Crystal; Space group; Case; Method; Remark; Top optical phonon [cm-1]
Ga2AlN2Sb; P3m1; -; PET-MAD-S 1.6 (machine-learned potential); without LO-TO splitting; 717
CoTe; P6₃/mmc, no. 194; biaxially strained by +0.75% in the (0001) plane; MACE-MPA-0 (machine-learned potential); without LO-TO splitting; 224